First-principles data

| crystal | symmetry | case | functional | result |
|---|---|---|---|---|
| In4PbBi3 | I4/mcm, #140 | - | r²SCAN+rVV10 | ratio of the second-largest to the largest principal plasma energy 1; solar absorptivity of a planar surface 20 %; luminous transmittance in daylight (10 nm film) 12 %; plasmonic quality factor −ε1/ε2 at 1550 nm 0.09; R at 1550 nm 79 %; variation of reflectance R with polarisation at 1550 nm 8 points |
| Li2Ca3N6 | P63/mcm, #193 | - | r²SCAN | root-mean-square Fermi speed ⟨v_F²⟩^(1/2) 3.87 10⁵ m/s; a-axis plasma frequency 1.40 eV; unscreened plasma frequency along b 1.58 eV; intraband plasma frequency for c-axis polarisation 4.11 eV |
| MgBe3Te4 | P-43m, #215 | - | r²SCAN | ΔEf -0.5 eV per atom |
| Li2CdSnS4 | I-4, #82 | - | HSE06 | maximum directional lattice thermal conductivity κ_lat at T = 300 K (BTE with HSE06 force constants) 6.79 W/m·K; HSE06 isotope effect P = κ_pure/κ_nat − 1 on the lattice thermal conductivity at 300 K 3.07 % |
| hexagonal MnPtGa | P63/mmc, #194 | - | r²SCAN, from the optical spectrum | free-carrier plasma energy 6.71 eV |
| AlTa2O6 | P42/mnm, #136 | - | r²SCANh | theoretical Eg (direct) 1.49 eV; density 8.42 g/cm3; energy relative to the most stable decomposition products 33 meV atom⁻¹ |
| ZrAl3-type Pd3In | I4/mmm | (001) surface | r²SCAN | E_surf 1.6 J/m^2 |
| BeCdSn2P4 | I-4, #82 | - | r²SCANh | net spin moment 0.0 μB per atom |
| ZnMoTeO6 | P21212, #18 | - | HSE06 | theoretical Eg 4.1 eV |
| (001) RuMo2Se4 surface | P-1, #2 | - | r²SCAN | ionisation energy 5.4 eV |
| Na4Ni5O10 | P-1 | - | Boltzmann equation in r²SCAN+U | relative coherence contribution to the lattice thermal conductivity at 300 K (r2SCAN+U) 6.03 %; mean relative phonon linewidth at 300 K (r2SCAN+U) 1.3 % |
| Nd3Ga5SiO14 | P3 | - | r²SCAN | ion-clamped dielectric constant 3.71; min. optical phonon freq. (Γ point) 81 cm⁻¹; highest zone-centre vibrational frequency including the LO shift 985 cm⁻¹; average frequency ω_avg of the polar lattice vibrations 107 cm⁻¹ |
| L21 Co2MnAl | - | double counting: fixed, bands: r2scan, kelvin: 600 | r²SCAN+DMFT at 600 K with a fixed double counting | resistivity change with the assumed scattering rate scaled by 0.1 12 %; thermoelectric power factor S²σ of the paramagnetic phase at 600 K from DMFT 0.3 μW/(cm K²); κe(600 K) from paramagnetic DMFT 7.6 W/m·K |
| CaV2O6 | C2/m, #12 | - | Boltzmann equation in r²SCAN | coherence fraction κC/(κP + κC) at 300 K from r2SCAN BTE calculations 10.81 %; ratio of κL in the most conductive direction to that in the least conductive at 300 K (Boltzmann transport, r²SCAN) 3.68; smallest principal value of the lattice thermal conductivity tensor at 300 K calculated with the r²SCAN functional 1.87 W/m·K; mean fractional phonon linewidth at T = 300 K from r²SCAN Boltzmann transport calculations 3.75 %; average lattice thermal conductivity at 300 K from the Boltzmann transport equation with r2SCAN 4.06 W/m·K |
| NaPrTe2 | Fd-3m | - | r²SCAN | λ (r2SCAN, 0.05 holes/atom) 0.17; logarithmic average phonon frequency ω_log at 0.05 holes per atom in r2SCAN 9.2 meV; anisotropic Tc at a doping of 0.05 holes per atom (r2SCAN) 0.0 K; r2SCAN Tc for p-type doping of 0.05 holes per atom 0.0 K |
| (010) NbO2 surface | P21/c, #14 | - | r²SCAN+rVV10 | E_surf 1.4 J/m^2 |